DFT results

Task: estimate the r²SCAN result for a Ga atom (bonded to 4 O; to 5 O without the defect; 2.43 Å from the defect) at an O vacancy (charge 0; the missing O was bonded to 3 In and 1 Ga; nearest metals In at 1.8 Å, In at 2.0 Å, In at 2.2 Å, Ga at 2.4 Å and Ga at 3.3 Å) in non-crystalline InGaZnO4 (remark: not checked against measurements; a learned potential made the glass; with the core hole its sign may differ).
Answer: initial-state Ga 1s core-level binding energy shift relative to the Ga average in the defect-free film 0.12 eV and Ga 1s binding energy shift in the initial-state approximation, relative to the same atom without the defect 0.23 eV